Computed values

With BEEF-vdW, we obtain for the (112̄0) surface plane of Hg₂Zn₃Se₂Te₃ [R3m, #160] (8.6 Å film) an IP of 5.53 eV. Calculations on the (010) surface plane of InAlTe₃ [Cc, #9] (12.9 Å film) with HSE06 hybrid DFT yield an IP of 5.48 eV. With WC, we obtain for the (100) surface of Ag2GeS3 [Imm2] (7.6 Å film) an IP of 5.70 eV. Calculations on the (010) surface plane of W₂NiB₂ [Immm, #71] (4.5 Å film) with HSE12s yield an IP of 5.19 eV. Calculations on the (010) surface plane of Zn₃SeTe₂ [Cc, #9] (18.8 Å film) with GAM yield an IP of 5.21 eV. Calculations on the (110) surface plane of Mn₂Ag₂AlS₆ [C2/m, #12] (9.7 Å film) with HSEsol yield an IP of 6.09 eV. Calculations on the (101̄1) surface plane of Hf₂CN₄ [P3̄m1, #164] (8.5 Å film) with DFT (PBEsol) yield an IP of 5.62 eV. With HSE06 hybrid DFT, we obtain for the (001) surface plane of KCuS [Pnma, #62] (12.4 Å film) an IP of 4.63 eV. Calculations on the (100) surface of Mg5STe4 [I-4m2] (9.0 Å film) with r2SCAN meta-GGA (remark: doubtful: the cells may differ in a second way, such as a distortion that only some of them made, so their differences needn't come from the stated change) yield an IP of 6.01 eV. With rev-vdW-DF2, we obtain for an isolated sheet of Tl₂O [R3̄m, #166] (4 layers) an IP of 4.85 eV. With r²SCAN+D3(BJ), we obtain for an isolated sheet of YHBrI [P3̄m1, #164] (1 layer) (remark: doubtful) an IP of 6.39 eV. With r2SCAN meta-GGA, we obtain for the (100) surface plane of InGa₄Sb₅ [Imm2, #44] (4.4 Å film) an IP of 5.03 eV. Calculations on the (100) surface plane of Ga₂AlP₃ [C2, #5] (11.6 Å film) with HSE06@PBE yield an IP of 5.89 eV. Calculations on the (112̄0) surface plane of CaZrP₂ [R3m, #160] (7.6 Å film) with r²SCAN+SOC yield an IP of 3.94 eV. Calculations on the (110) surface plane of YbBr₂ [Pnnm, #58] (9.3 Å film) with DFT (PBEsol) (remark: doubtful: two programs disagree under PBEsol; 4f levels left out) yield an IP of 7.33 eV. Calculations on a neutral Te-on-Zr antisite in a sheet of ZrTeS4 (36-atom cell) with TM yield an IP of 6.10 eV.